formula & space group & case & method & remark & result & lab value \\
\hline
InGaAl4N6 & Cm & -2.25% uniaxial strain along [010], other dimensions held & SevenNet-l3i5 (machine-learned potential) & - & E_strain 5.990 meV per atom; longitudinal stress in uniaxial tension (+) or compression (−) -7.476 GPa & - \\
Hf2ZrCN2 & P-3m1 & +3% uniaxial strain along [0001] & PET-OMat-S (machine-learned potential) & - & E_strain 10.87 meV per atom; longitudinal stress in uniaxial tension (+) or compression (−) 9.785 GPa & - \\
Zr2TiPtSi4 & Pm & -1% biaxial strain in the (001) plane & r²SCAN & - & mean atomic volume 16.8 Å^3/atom & - \\
Hf3TaS6Se2 & - & freestanding sheet & SCAN & - & density of states N(E) averaged over approximately EF ± 0.2 eV 0.279 states/eV per atom & - \\
BiSbSeTe2 & - & sheet, +4% biaxial strain in its plane & DFT-LDA & without LO-TO splitting & highest optical phonon frequency at Γ 170 cm-1 & - \\
hexagonal AlBNP & P-6m2 & +1.5% biaxial (0001) strain at constant perpendicular cell length & HSE06@PBE & - & calculated smallest direct gap 1.593 eV & - \\
cubic TaW3 & Pm-3n & +2% isotropic strain within the (110) plane & DFT-LDA & - & density of states N(E) averaged over approximately EF ± 0.2 eV 0.679 states/eV per atom; E_strain 15.67 meV per atom; mean in-plane stress (negative in compression) 7.680 GPa & - \\
rhombohedral ordered In0.5Ga0.5As0.75Sb0.25 & R3m & +1.5% axial strain in the [0001] direction & WC & - & mean atomic volume 27.7 Å^3/atom & - \\
rhombohedral SrBi2TiO6 & R32 & - & PET-OMat-S (machine-learned potential) & without LO-TO splitting & highest optical phonon frequency at Γ 692 cm-1 & - \\
Cs3CdBr5 & I4/mcm & - & r²SCAN & - & formation energy per atom -1.84 eV per atom & - \\
monoclinic ordered Au2PbP1.5Sb0.5 & Cm & - & PET-MAD-S 1.6 (machine-learned potential) & - & mean atomic volume 23.5 Å^3/atom & - \\
hexagonal CsNiCl3 (cesium nickel trichloride) & P6_3/mmc & +1.2% axial strain in the [0001] direction & vdW-DF-cx & - & net magnetization 0.40 Bohr magnetons per atom & - \\
rhombohedral CoMn & R-3m & - & revPBE & - & density of states N(E) averaged over approximately EF ± 0.2 eV 1.536 states/eV per atom; average vF 2.923 10⁵ m/s; spin polarization ratio near the Fermi energy 8.93 %; largest local magnetic moment (spin contribution) 0.663 μ_B & - \\
triclinic Te5Se7 & P1 & - & PBE+D4 & - & calculated band gap 0.00 eV & - \\
zinc-blende ZnS & - & - & r²SCAN & - & calculated band gap 2.74 eV & band gap = 3.68 eV (cubic, 298 K) \\
LaIn2Sn & P4/mmm & - & MACE-MPA-0 (machine-learned potential) & without LO-TO splitting & highest optical phonon frequency at Γ 134 cm-1 & - \\